Calculated properties

V3CuN [Pm-3m] by LAK -> volume 12.1 Å3/atom
HgCd₃Mg₂Te₆ [P3m1] by PET-OMat-S (machine-learned potential) -> volume 35.8 Å3/atom